At the transition-state theory on HSE06-D3(BJ)//r²SCAN+rVV10 level, the reaction O-H* + CoCp2 → O-Co(C5H5)* + CpH (CoCp2 = bis(cyclopentadienyl)cobalt) at a full inhibitor layer of acetic acid (bound by AcOH + OH* → C2H3O2* + H2O; 0.7 per nm²) on methylated amorphous SiO₂ with 2.8 Si-CH₃/nm² and 1.4 OH/nm² (model of SiOCH) (10 Pa gas pressure, 1.45 nm² cell) (remark: not checked against measurements; from a constrained structure, not a true saddle; its electronic state is in doubt; one patch of a glass that a learned potential made; the slab may have a lower form; the true top may be higher; with estimated vibrations) shows a log10(r_net / s⁻¹) per site at 150 °C, competing reactions neglected of -12.6, a log10(r_net / s⁻¹) per site at 250 °C, competing reactions neglected of -10.2 and a log10(r_net / s⁻¹) per site at 350 °C, competing reactions neglected of -8.6.